CaCd2ZnSe4 (calcium cadmium zinc selenide) (space group R3m), at 2 GPa
functional: r2SCAN meta-GGA
cell volume per atom: 27.6 Å3/atom

YZn2Ge (yttrium zinc germanide) (space group P4/mmm), biaxial ε_∥ = +2.4%, (001) plane
functional: DFT-LDA
minimum optical phonon frequency ω_min at the Γ point (imaginary modes negative): 72.76 1/cm

SrRhSn (space group P4/nmm)
functional: rMS-RPBEl
N(E) within ~0.2 eV of E_F: 0.754 states/eV per atom

BaSrMg2SeS3 (space group Pmm2)
functional: r²SCAN+D3(BJ)
total (electronic + ionic) dielectric constant: 15.2

FrYTe2 (francium yttrium telluride) (space group P63/mmc)
functional: GGA-PBEsol
total (electronic + ionic) dielectric constant: 13.5

ordered HgTeSe1.5S0.5 (space group Cm), biaxial ε_∥ = +1.5%, (001) plane
functional: PET-OMat-S+D3(BJ) (machine-learned potential)
remark: without LO-TO splitting
highest phonon wavenumber at q = 0 (without LO–TO splitting): 281 1/cm

MgGeO3 (space group P21/m), biaxial ε_∥ = +2.4%, (001) plane
functional: rVV10
minimum optical phonon frequency ω_min at the Γ point (imaginary modes negative): 84.59 1/cm

intermetallic NbAg4 (space group I4/m)
functional: WC
N(E) within ~0.2 eV of E_F: 1.006 states/eV per atom

Y3Lu3Al2O2 (yttrium lutetium aluminum oxide) (space group Fmmm)
functional: HSE06 hybrid DFT
N(E) within ~0.4 eV of E_F: 0.520 states/eV per atom
frequency of the highest optical mode at Γ in the computed cell: 417.3 1/cm

intermetallic Ca3ZnAl3Cd2 (space group P-62m)
functional: HSE06 hybrid DFT
calculated VBM–CBM gap: 0.00 eV

FePt2Ni (space group P4/mmm)
functional: MACE-MPA-0 (machine-learned potential)
remark: without LO-TO splitting
highest phonon wavenumber at q = 0 (without LO–TO splitting): 207 1/cm

Al8Ga (space group I4/mmm)
functional: AM05
remark: doubtful: it includes the strain energy of another functional's geometry
formation enthalpy: 0.00 eV atom⁻¹

NbMo2Se2Te4 (space group P-6m2)
functional: r²SCAN+rVV10
cell volume per atom: 25.3 Å3/atom

ordered Cs0.5K1.5S (space group P-4m2)
functional: PET-MAD-S 1.6 (machine-learned potential)
second-order elastic constant C44: 3.66 GPa
Poisson's ratio (Hill): 0.347
isotropic aggregate V_P: 3.378 km s⁻¹
isotropic aggregate V_S: 1.634 km s⁻¹
Debye characteristic temperature from elastic data: 164.4 K

ordered Sc0.25In0.5Al0.25N (space group I-4)
functional: MACE-MPA-0 (machine-learned potential)
B_0: 126 GPa

MgZn5S6 (magnesium zinc sulfide) (space group P3m1)
functional: SCAN+rVV10
remark: doubtful: the cell isn't fully relaxed
calculated VBM–CBM gap: 2.79 eV